Computed values

With DFT (PBEsol), we obtain for monoclinic N1 Se1 Ta1 [P2₁/c, monoclinic] (+0.8% [010] uniaxial strain) a mean atomic volume of 14.4 Å3/atom. With DFT (PBEsol), we obtain for hexagonal F1 Mg1 N1 Zn1 [P6̄m2, hexagonal] (remark: without LO-TO splitting) a highest optical phonon frequency at Γ of 431 cm-1. With r²SCAN+D3(BJ), we obtain for RbLi3O2 [P-3m1] a harmonic mean of the directional hole effective masses of 6.475 mₑ. With PBE+D3(BJ), we obtain for trigonal Ga4 S1 Se2 Te1 [P3m1, trigonal] (-1.2% (0001) biaxial strain) a (0001) out-of-plane strain of 0.751 %.